1. CoIrNbRu in No. 47: MGGAC average DOS within approximately ±0.2 eV of the Fermi level 0.716 states/eV per atom, avg. Fermi velocity vF 4.445 10⁵ m/s
2. GaHf4Si in No. 97: BEEF-vdW average DOS within approximately ±0.2 eV of the Fermi level 0.729 states/eV per atom
3. NbW in No. 67: HSEsol average DOS within approximately ±0.2 eV of the Fermi level 0.571 states/eV per atom, avg. Fermi velocity vF 6.489 10⁵ m/s
4. AgGaY2 in No. 225, at the lattice parameters of MgY2Ag: AM05 average DOS within approximately ±0.2 eV of the Fermi level 0.791 states/eV per atom, avg. Fermi velocity vF 2.562 10⁵ m/s